Calculated properties

Compound; Space group; Method; L* value; Redness (a*); CIELAB b*; CIE 1976 a,b chroma
LaCuZn; C2/m; DFT (r2SCAN); 82; -2; 6; 6
Ca2Rh2In; C2/c; DFT (r2SCAN); 78; -1; 0.00; 1
Mg₂Co₆C; Fm3̄m; DFT (r2SCAN); 80; -1; 1; 1
YPd₃As₂; P3̄m1; DFT (r2SCAN); 68; 3; 0.00; 3